HSE06 gives the (100) surface of In3P2Sb (Imm2) (8.6 Å film) an E<sub>vac</sub> − E<sub>VBM</sub> of 5.37 eV. MACE-MPA-0 (machine-learned potential) predicts that GaAl<sub>2</sub>AsSb<sub>2</sub> (Imm2) has a bulk elastic modulus of 54 GPa. r2SCAN gives a Vac<sub>V</sub><sup>×</sup> center (next to 2 C and 3 O) in Al<sub>3</sub>V<sub>3</sub>C<sub>4</sub>O<sub>4</sub> (Pm) (relative to the pure elements, supercell of 28 atoms) (remark: doubtful: it includes the strain energy of another functional's geometry) a formation energy of 1.24 eV. PBE+D3(BJ) gives the SnSiO<sub>4</sub>(100) surface (P2<sub>1</sub>) (slab thickness = 9.3 Å) (remark: doubtful: it includes the strain energy of another functional's geometry) a surface energy γ of 0.44 J/m². PBE predicts that As substituting for P in CsMn2P2 (I4/mmm) (25% As) has an electronic DOS in a window of about ±0.4 eV centered on the Fermi energy of 0.634 states/eV per atom, a spin polarisation near the Fermi level of -58.71 %, a total spin moment per cell of 7.213 μB and a highest spin moment of any atom of 1.752 μB. PBEsol gives a Mo<sub>Ti</sub> center (site 2 of 2) in ZrTi<sub>4</sub>N<sub>5</sub> (C2/m) (1-in-12 replacement) an electronic DOS in a window of about ±0.4 eV centered on the Fermi energy of 0.400 states/eV per atom. r2SCAN gives the W<sub>2</sub>MoSi<sub>6</sub>(001) surface (C222) (slab thickness = 13.2 Å) a mean nearest-neighbour distance of 2.499 angstrom, a separation of the film's two opposite outermost atomic planes of 11.10 angstrom and a minimum distance between any two atoms of 2.434 angstrom. PBE gives BeGa<sub>2</sub>O<sub>4</sub> (P2<sub>1</sub>/m) a unit-cell parameter a of 7.838 angstrom, a lattice constant b of 3.041 angstrom, a c-axis length of 7.846 angstrom, a calculated density of 4.332 g cm⁻³, a mean nearest-neighbour distance of 1.749 angstrom and a β (conventional cell) of 119.4 deg. LDA gives the (0001) surface of PbTi3 (P63/mmc) (7.0 Å film) a mean nearest-neighbour distance of 2.816 angstrom, a separation of the film's two opposite outermost atomic planes of 5.340 angstrom and a minimum distance between any two atoms of 2.785 angstrom. PBE+D3(BJ) gives a sheet of BiSbSe3 (R3m) (2 layers) (remark: doubtful) an electron affinity χ of 5.06 eV. r2SCAN predicts that SbNiO<sub>3</sub> (R3) has a unit-cell parameter a of 5.279 angstrom and a c-axis length of 14.48 angstrom. PBEsol predicts that a Sc<sub>Ti</sub> center (site 3 of 3) in Ti<sub>3</sub>PtSi<sub>4</sub> (Pm) (1-in-12 replacement) has an electronic DOS in a window of about ±0.4 eV centered on the Fermi energy of 0.593 states/eV per atom. PBE+D3(BJ) gives a 2D form of AgP<sub>2</sub>BiSe<sub>6</sub> (R-3) (number of layers: 3) (remark: doubtful) an electron affinity χ of 4.28 eV. r2SCAN predicts that a Sn<sub>Ga</sub> center (4-fold site) in β-gallia (C2/m) (25% Sn substitution) has a unit-cell parameter a of 12.73 angstrom, a lattice constant b of 3.074 angstrom, a c-axis length of 6.204 angstrom, a ⟨d⟩ from the doped site to its 4 NNs of 2.037 angstrom and a relative change in volume per atom of 10.14 %. LDA gives a sheet of 1T-HfSe2 (P-3m1) (2 layers) an electron affinity χ of 5.32 eV. PET-MAD-S 1.6 (machine-learned potential) predicts that the TiGeSi(010) surface (P2<sub>1</sub>/c) (slab thickness = 9.8 Å) has a surface energy γ of 1.78 J/m².